Simulation summary

[TASK] O vacancy in the near-interface region of amorphous Al2O3 on a single MoS2 layer, 2.6 Å into the amorphous Al2O3 from interface 2, at a site bonded to 3 Al (remark: one site in one model; a nearby site is lower; a lower state of another sort isn't counted; not converged with the cell's size; a lower structure may be missing; the same calculation in HSE06 missed its lab check): (+2/+1) charge transition level above the VBM of monolayer MoS2 = 1.71 eV
[HSE06+D3(BJ)] S on O's site near the interface of amorphous HfO2 on monolayer MoS2, 1.4 Å into the amorphous HfO2 from interface 2, at a site bonded to 3 Hf (remark: one site in one model; a metastable level; includes a wider rearrangement of the stack; not converged with the cell's size; an unsure charge correction; this method missed its lab check): (+6/+5) charge transition level above the VBM of monolayer MoS2 = 0.43 eV, E_CBM(monolayer MoS2) − ε(+6/+5) = 1.69 eV, +6/+5 CTL referenced to the VBM of amorphous HfO2 = 1.34 eV, (+6/+5) charge transition level below the CBM of amorphous HfO2 = 4.22 eV
[TASK] a Mo vacancy near the interface of amorphous SiO2 on monolayer MoS2, 3.1 Å into the monolayer MoS2 from interface 1, at a site bonded to 6 S (remark: one site in one model; one charge is only metastable; a broken-symmetry spin state; the same calculation in HSE06 missed its lab check): (+1/0) charge transition level above the VBM of monolayer MoS2 = -0.33 eV
[HSE06+D3(BJ)] S vacancy near the h-BN/monolayer MoS2 interface, 1.5 Å into the monolayer MoS2 from interface 1 (remark: one site in one model; the defect moves or rebonds away from this site; includes a wider rearrangement of the stack; a broken-symmetry spin state; this method missed its lab check): (0/-1) charge transition level above the VBM of monolayer MoS2 = 1.49 eV